| Formula | Functional | Remark | log10 of the rate constant for desorption in s⁻¹ at 200 °C | log10 of the rate constant for desorption in s⁻¹ at 300 °C | log10 of the rate constant for desorption in s⁻¹ at 400 °C |
|---|---|---|---|---|---|
| CH2CCHCHCHCCH(ads) on Rh(100) | detailed balance with unit sticking on rev-vdW-DF2 | this method missed its lab check on binding energies | -48.7 | -36.4 | -27.8 |
| Al(CH3)Cl2 adsorbed on Al-terminated D023-ZrAl3(110) | detailed balance with unit sticking on rev-vdW-DF2 | this method missed its lab check on binding energies | -2.8 | 0.6 | 3.0 |
| CH3NCHC(CH2)OH adsorbed on the (010) surface of NiSi with mixed Ni/Si termination (lattice parameters b < a < c) | detailed balance with unit sticking on RPBE//rev-vdW-DF2 | the same calculation in rev-vdW-DF2 missed its lab check on binding energies | 6.6 | 8.8 | 10.3 |
| Al(CH3CH(CH2)CH3)2(CH2CHCH2) adsorbed on Al-terminated NiAl(100) | detailed balance with unit sticking on RPBE//rev-vdW-DF2 | the same calculation in rev-vdW-DF2 missed its lab check on binding energies | 7.1 | 9.3 | 10.8 |
| NO(ads) on Ir(100) | detailed balance with unit sticking on RPBE//rev-vdW-DF2 | the same calculation in rev-vdW-DF2 missed its lab check on binding energies | -4.0 | -0.5 | 2.0 |
| cyclo[CH(SiCl3)CHCHCHCH] adsorbed on Si/Ti-terminated Ti5Si3(0001) | detailed balance with unit sticking on optB88-vdW//rev-vdW-DF2 | the same calculation in rev-vdW-DF2 missed its lab check on binding energies; the program warned about an electronic state | -4.3 | -0.3 | 2.5 |
| AlH2Cl on the Al/Cu-terminated η2-CuAl(001) surface, with a the longest and b the shortest cell axis | detailed balance with unit sticking on optB88-vdW//rev-vdW-DF2 | the same calculation in rev-vdW-DF2 missed its lab check on binding energies | -4.9 | -1.1 | 1.5 |
| CH2CHNH2 adsorbed on Co/Si-terminated CoSi2(110) | detailed balance with unit sticking on rev-vdW-DF2 | this method missed its lab check on binding energies | 2.9 | 5.6 | 7.5 |
| CH3C(CH2)CH3 adsorbed on the (10-11) facet of Ni2Al3 with Al as the terminating layer | detailed balance with unit sticking on r2SCAN+rVV10//rev-vdW-DF2 | the same calculation in rev-vdW-DF2 missed its lab check on binding energies | 1.3 | 4.1 | 6.1 |
| MoO2I adsorbed on Mo(111) | detailed balance with unit sticking on RPBE//rev-vdW-DF2 | the same calculation in rev-vdW-DF2 missed its lab check on binding energies; a pose with a barely broken bond is lower; some starts fell apart, so it may be short-lived | -37.6 | -27.7 | -20.8 |
| SiBr2I2 adsorbed on Mo/Si-terminated tetragonal MoSi2(110) | detailed balance with unit sticking on rev-vdW-DF2 | this method missed its lab check on binding energies | -13.6 | -8.3 | -4.5 |
| AlCl adsorbed on θ-CuAl2(101) (Al/Cu-terminated) | detailed balance with unit sticking on optB88-vdW//rev-vdW-DF2 | the same calculation in rev-vdW-DF2 missed its lab check on binding energies | -2.8 | 0.3 | 2.5 |